First-principles data

r2SCAN predicts that tetragonal Fe5Ga2Si (I4/mmm) has a shear modulus of 73 GPa and a Young's modulus E of 190 GPa.